Calculated properties

crystal	symmetry	functional	result
BeGeSb2	I-42d	r2SCAN	softest optical mode frequency at q = 0 (negative if unstable) 72.79 cm-1; mean κ_lat (T = 300 K) 36.85 W m-1 K-1; lattice thermal conductivity perpendicular to the c axis at room temperature 36.69 W m-1 K-1; lattice thermal conductivity (κ_xx + κ_yy + κ_zz)/3 at room temperature with one isotope per element 38.94 W m-1 K-1
Hf3LiAl2	P4/mmm, tetragonal	HSE06	softest optical mode frequency at q = 0 (negative if unstable) 48.75 cm-1